Calculated properties

Q: What does GGA-PBEsol give for C4GeSi5 in Imm2, orthorhombic (uniaxial strain ε = +1% along [100])?
A: The DOS near EF (about ±0.2 eV) is 0.099 states/eV per atom, the E_strain is 0.822 meV atom⁻¹ and the uniaxial stress (+ tensile, − compressive) is 1.263 GPa.

Task: estimate the rMS-RPBEl result for the Co-Mg compound Co2Mg3 in P-3m1, trigonal.
Answer: DOS near EF (about ±0.2 eV) 0.681 states/eV per atom, spin polarisation in the vicinity of the Fermi level -35.49 % and largest atomic spin magnetic moment 1.585 μ_B

Task: estimate the HSE06 result for the cobalt platinum silicide Co4PtSi5 in P4/m, tetragonal.
Answer: DOS near EF (about ±0.2 eV) 0.238 states/eV per atom, spin polarisation in the vicinity of the Fermi level -26.75 % and largest atomic spin magnetic moment 0.974 μ_B

Q: What does LDA give for CoCuAl2 in Cmme?
A: The DOS near EF (about ±0.2 eV) is 0.117 states/eV per atom.